At the LDA level, Al₆Se₅S [P3m1] (biaxially strained by +3% in the (0001) plane, cell otherwise fixed) shows a hole effective mass mh* harmonically averaged over directions of 0.607 m₀.